First-principles data

With r2SCAN, we obtain for Ca2PtCu3Ga4 (P-4m2) an average volume per atom of 17.6 Å³ per atom.

With r2SCAN, we obtain for La₃Ni₇Ga₄ (C2/m) an ε′(633 nm) of -3.5 and an imaginary part of the dielectric constant at a wavelength of 633 nm of 20.